DFT results

| crystal | symmetry | case | method | remark | result |
|---|---|---|---|---|---|
| MoCo | R-3m | - | DFT (LDA) | not the ground state | magnetization M 0.00 Bohr magnetons per atom |
| CoPt4Ni3 | I4/mmm | at 3 GPa | DFT-PBEsol | - | lattice constant a 3.771 Å; lattice constant c 14.31 Å; D_calc 16.57 g/cm³; mean distance to the closest neighbouring atom 2.594 Å; min. Pt–1NN distance 2.593 Å; maximum first-shell Pt–neighbour separation r_max 2.667 Å |
| Ta3Co3Cu4 | P3m1 | - | DFT-r2SCAN | - | lattice constant a 2.707 Å; lattice constant c 21.71 Å; D_calc 11.74 g/cm³; mean distance to the closest neighbouring atom 2.583 Å |
| BaNiS2O8 | R-3 | - | DFT-r2SCAN | - | E_f -1.96 eV atom⁻¹ |
| SnGeSSe | Pmmn | - | DFT-PBEsol | - | lattice constant a 3.972 Å; unit-cell parameter b 5.649 Å; lattice constant c 7.976 Å; D_calc 5.612 g/cm³; mean distance to the closest neighbouring atom 2.752 Å |
| RaO | P6_3/mmc | - | DD-r2SCANH | - | calculated minimum direct band gap 4.160 eV; median ħω of optical transitions 9.761 eV |
| Ba2YBiO2Te3 | Cm | on the lattice of Ba2ScBiO2Te3 | DFT-r2SCAN | - | orientationally averaged effective hole mass (harmonic average) 0.646 m0 |
| TaCoNiAl5 | Pmm2 | using the TaNbNiAl5 cell parameters | MACE-MPA-0 (machine-learned potential) | - | VRH shear modulus G 51.04 GPa; Young's modulus (Voigt–Reuss–Hill average) 129.2 GPa; ν (Hill average) 0.265; longitudinal wave speed cL in a polycrystal 5.206 km/s; aggregate shear-wave velocity VS 2.943 km/s; Debye characteristic temperature from elastic data 392.8 K |